Computed values

When Tl<sub>2</sub>RbSeF (P2<sub>1</sub>/m, no. 11) is calculated with r2SCAN+rVV10, the hole mass (along b) is 0.31 m_e, the hole mass (along a) is 0.37 m_e and the hole mass (normal to the ab plane) is 14 m_e. We ran r²SCAN on TaZr<sub>4</sub>N<sub>4</sub> (I4/m, no. 87) and found that its elastic constant (C16) is 2.5 GPa.